BEEF-vdW against the same mixture run on K3OCl (Pm-3m), compare: mixture finished: BEEF-vdW energy relative to the mixture of competing phases = 18 meV/atom
DFT (PBE) run on orthorhombic TiTaNi (Fddd, orthorhombic) finished: formation energy per atom = -0.26 eV per atom
r2SCAN+rVV10 run on tetragonal Rb2PdCl4 (I4/mmm, tetragonal) finished: calculated electronic band gap = 0.00 eV
DFT (PBE) run on Na3CrF6 (P21/c) finished: net magnetic moment μ = 0.30 μB/atom
DFT (PBE) run on cubic CaCoH3 (Pm-3m, cubic) finished: net magnetic moment μ = 0.00 μB/atom
DFT (r2SCAN) run on cubic La2FeGa6 (Fm-3m, cubic) finished: formation energy per atom = -0.56 eV per atom
r2SCAN+U run on cubic Ra2GdWO6 (Fm-3m, cubic) (remark: the magnetic order is undecided) finished: net magnetic moment μ = 0.00 μB/atom
DFT (r2SCAN) run on monoclinic AgCrF5 (C2/c, monoclinic) finished: formation energy per atom = -2.33 eV per atom